DFT results

compound; space group; method; V/N [Å³/atom]
Ti2Cd4N; P-3m1; r²SCAN; 17